Calculated properties

With r2SCAN, we obtain for strontium replacing praseodymium in PrZn₃P₃ in P6₃/mmc (site fraction 1/6) an electronic DOS in a window of about ±0.4 eV centered on the Fermi energy of 0.406 states/eV per atom, a spin polarization around the Fermi energy of 76.05 %, a total magnetization of the cell of 9.758 Bohr magnetons and a maximum spin magnetic moment on a single atom of 2.068 Bohr magnetons. Calculations on ScHfZr₂N in P2/m with HSE06 yield an electronic DOS in a window of about ±0.4 eV centered on the Fermi energy of 0.697 states/eV per atom. With r²SCAN+SOC, we obtain for Sc₆Ru₅ in Immm an electronic DOS in a window of about ±0.4 eV centered on the Fermi energy of 0.645 states/eV per atom. With PBEsol, we obtain for NbRhCoGa in I-4m2 an electronic DOS in a window of about ±0.4 eV centered on the Fermi energy of 0.589 states/eV per atom. With r²SCAN+D3(BJ), we obtain for a neutral tellurium vacancy defect (site 3 of 3) in Hf₅Se₇Te₃ in P3m1 (45-site supercell) an electronic DOS in a window of about ±0.4 eV centered on the Fermi energy of 0.285 states/eV per atom. Calculations on diindium sulfide (In₂S) in R3̄m with vdW-DF3-opt1 yield an electronic DOS in a window of about ±0.4 eV centered on the Fermi energy of 0.331 states/eV per atom. Calculations on cobalt replacing aluminum in PdAl₂ in Fm3̄m (site fraction 1/16) with HISS yield an electronic DOS in a window of about ±0.4 eV centered on the Fermi energy of 0.322 states/eV per atom, a spin polarization around the Fermi energy of 0.15 %, a total magnetization of the cell of 2.101 Bohr magnetons and a maximum spin magnetic moment on a single atom of 2.045 Bohr magnetons. With PBEsol, we obtain for zirconium replacing hafnium in hafnium diantimonide (HfSb₂) in I4/mcm (site fraction 1/8) an electronic DOS in a window of about ±0.4 eV centered on the Fermi energy of 0.311 states/eV per atom. Calculations on tin replacing aluminum in Mo₅RuAgAl in Pmm2 (site fraction 1/4) with HSE06 yield an electronic DOS in a window of about ±0.4 eV centered on the Fermi energy of 0.465 states/eV per atom. Calculations on Na2LaRuO6 in I4/mmm with N12 yield an electronic DOS in a window of about ±0.4 eV centered on the Fermi energy of 0.468 states/eV per atom. With PBEsol, we obtain for Sc₃Ru₃ZnGa₈ in Pm3̄m (long dopant–dopant distance) an electronic DOS in a window of about ±0.4 eV centered on the Fermi energy of 0.402 states/eV per atom. Calculations on a neutral La vacancy (next to 4 As and 2 Se) in La4As3Se in P2/c (32-atom cell) with r2SCAN yield an electronic DOS in a window of about ±0.4 eV centered on the Fermi energy of 0.163 states/eV per atom. With HSEsol, we obtain for bismuth replacing indium (site 3 of 3) in Pt₃In₂ in P6₃/mmc (site fraction 1/16) an electronic DOS in a window of about ±0.4 eV centered on the Fermi energy of 0.191 states/eV per atom. With HSE06, we obtain for oxygen replacing carbon in Ti₂GaC MAX phase in P6₃/mmc (site fraction 1/8) an electronic DOS in a window of about ±0.4 eV centered on the Fermi energy of 0.262 states/eV per atom. With r2SCAN, we obtain for a neutral carbon interstitial in NbRh₇ in Fm3̄m (32-site supercell) an electronic DOS in a window of about ±0.4 eV centered on the Fermi energy of 1.000 states/eV per atom. Calculations on a neutral nitrogen interstitial in Hf₂MoN₃ in P6̄m2 (48-site supercell) with HSE06 yield an electronic DOS in a window of about ±0.4 eV centered on the Fermi energy of 0.262 states/eV per atom. Calculations on a neutral hydrogen interstitial in Ba₂CuZnO₄ in P4/mmm (32-site supercell) with PBEsol yield an electronic DOS in a window of about ±0.4 eV centered on the Fermi energy of 0.242 states/eV per atom. Calculations on a neutral titanium vacancy defect (next to 2 C and 4 N) in Ti₃NbC₂N₂ in Cmmm (32-site supercell) with vdW-DF3-opt1 yield an electronic DOS in a window of about ±0.4 eV centered on the Fermi energy of 0.303 states/eV per atom. Calculations on iron replacing magnesium in Ca₃MgN in Pm3̄m (site fraction 1/8) with r2SCAN (remark: doubtful: the cells may be in different spin or electronic states, so their differences needn't come from the stated change) yield an electronic DOS in a window of about ±0.4 eV centered on the Fermi energy of 0.488 states/eV per atom. With HSE06, we obtain for FePd3 in I4/mmm an electronic DOS in a window of about ±0.4 eV centered on the Fermi energy of 0.397 states/eV per atom, a spin polarization around the Fermi energy of -49.60 % and a maximum spin magnetic moment on a single atom of 3.820 Bohr magnetons. Experimentally, FePd3 (Cu3Au type, Pm-3m) has an ordered moment of 3.1 μB (for Fe, atomically ordered, neutron diffraction). Calculations on a neutral cobalt-on-aluminum antisite defect (next to 6 Al, 4 Ni and 4 Ru) in Ru₃CoNi₂Al₆ in Amm2 (24-site supercell) with HSE06 yield an electronic DOS in a window of about ±0.4 eV centered on the Fermi energy of 0.281 states/eV per atom, a spin polarization around the Fermi energy of -7.94 %, a total magnetization of the cell of 4.418 Bohr magnetons and a maximum spin magnetic moment on a single atom of 2.388 Bohr magnetons. With PBEsol, we obtain for boron replacing nitrogen (site 4 of 4) in Ta₃Nb₄N₇ in I4/mmm (x_B = 14.3%) an electronic DOS in a window of about ±0.4 eV centered on the Fermi energy of 0.389 states/eV per atom. Calculations on Pt2CuAl in I4/mmm with M06-SX yield an electronic DOS in a window of about ±0.4 eV centered on the Fermi energy of 0.162 states/eV per atom. Calculations on tungsten replacing hafnium in HfFe₄Al in F4̄3m (site fraction 1/4) with LDA yield an electronic DOS in a window of about ±0.4 eV centered on the Fermi energy of 0.944 states/eV per atom, a spin polarization around the Fermi energy of -5.81 %, a total magnetization of the cell of 23.85 Bohr magnetons and a maximum spin magnetic moment on a single atom of 1.659 Bohr magnetons.